Calculated properties

rVV10 gives NbPt2Se8Sn (space group P2/m) (remark: without LO-TO splitting) an ω_max(Γ) of 220 cm^-1. HSEsol gives ordered NbW0.5Mo0.5 (space group Fm-3m) a near-Fermi-level density of states (DOS, window half-width ≈ 0.2 eV) of 0.506 states/eV per atom and a mean Fermi speed of 9.242 10⁵ m/s. PET-MAD-S 1.6+D3(BJ) (machine-learned potential) gives C12H16NiO2S8 (space group P-1) (at 4 GPa) a lowest zone-center optical phonon frequency (negative if imaginary) of 73.15 cm^-1. r2SCAN meta-GGA predicts that ordered Sn0.6Si0.4 (space group R-3m) (+1% biaxial strain in the (0001) plane) has a near-Fermi-level density of states (DOS, window half-width ≈ 0.2 eV) of 0.027 states/eV per atom, an E_strain of 2.270 meV atom⁻¹ and an avg. in-plane stress (+ = tension) of 1.268 GPa.